Calculated properties

crystal, method, remark, result
crystalline W3Al/amorphous HfO2 gate stack, DFT (r2SCAN), a learned potential made the glass, metal work function after separation from the dielectric 4.192 eV; W_sep (unrelaxed) 3.153 J m-2
Pnma SrZrO3(001)/Im-3m Ta(110) stack, r2SCAN+rVV10, it rests on a soft mode; this method missed its lab check, out-of-plane static ε_r of the film 31.1
Fm-3m ZrO2(110)/F-43m ZnTe(110) heterointerface, r2SCAN+rVV10 with HSE06 band edges, -, VBO (ZrO2 relative to ZnTe) -2.77 eV; CBO (ZrO2 relative to ZnTe) 0.19 eV
Ibam Ba2ZnSb2(010)/P6_3mc CdSe(11-20) stack, r2SCAN+rVV10, -, work of interfacial separation 0.81 J m-2; shortest interfacial contact distance 2.92 angstrom; interface dipole potential -2.43 eV